Calculated properties

## β-Si3N4(0001) with 6.0 NH2 and 6.0 NH per nm², reaction N-H* + B(OiPr)3 → N-B(OiPr)2* + iPrOH (first ligand exchange), 1.50 nm² cell
HSE06-D3(BJ)//r2SCAN+rVV10 with a ωB97M-V cluster correction results
remark: r2SCAN+rVV10 missed its lab check on barriers; a higher saddle may lie on the way
activation barrier (from the adsorbed state): 1.51 eV
transition-state energy (relative to the separated reactants): 0.70 eV
reverse barrier (from the adsorbed products): 1.26 eV
overall barrier (largest rise from any state to a later one, desorption included): 1.51 eV